{"compound": "low-cristobalite SiO2(101) carrying 4.9 single silanol (≡Si–OH) sites per nm²", "system": "etch step (*CH2)(*O)2SiF + HF(g) → (*CH2)(*O)SiF2 + *OH (HF breaking the Si-O back bond; CH2 in place of one of the site's O neighbours), cell area 1.63 nm²", "method": "HSE06-D3(BJ)//r²SCAN+rVV10", "computed thin-slab bandgap (before the etch step, surface states included) [eV]": 7.74, "slab HOMO energy vs. vacuum before the reaction step [eV]": -9.10, "slab conduction band minimum (CBM) including surface states, relative to vacuum, before reaction [eV]": -1.35, "computed energy gap E_g of the thin slab with its surface states at the transition state [eV]": 7.48, "computed energy gap E_g of the thin slab with its surface states after reaction, before product desorption [eV]": 7.60}
{"compound": "Si(111), with one H on each top Si atom", "system": "etch step (*Si)3Si(NH2) + H2O(g) → (*Si)2Si(NH2)(OH) + *SiH (H2O breaking the Si-Si back bond), 1.15 nm² cell", "method": "HSE06-D3(BJ)//r²SCAN+rVV10", "remark": "its k-points omit Γ, so the gap may be too wide", "computed thin-slab bandgap (before the etch step, surface states included) [eV]": 1.85, "slab HOMO energy vs. vacuum before the reaction step [eV]": -5.04, "slab conduction band minimum (CBM) including surface states, relative to vacuum, before reaction [eV]": -3.19, "computed energy gap E_g of the thin slab with its surface states at the transition state [eV]": 1.56, "computed energy gap E_g of the thin slab with its surface states after reaction, before product desorption [eV]": 1.91}